- amorphous phase of In-Ga-Zn-O with 3:2:1 cation stoichiometry, In atom (with a share of the trapped electrons; neighbours O at 2.22, 2.23, 2.27, 2.43 and 2.58 Å; nearest metal Ga at 2.88 Å; 1.66 Å from the defect) at an O vacancy (charge 0; the missing O was bonded to 1 In and 2 Ga; nearest metals In at 1.7 Å, Ga at 1.8 Å, Ga at 2.6 Å, Ga at 3.1 Å and In at 3.8 Å): r²SCAN (remark: a learned potential made the glass) number of s electrons gained within the atom's sphere on introducing the defect 0.11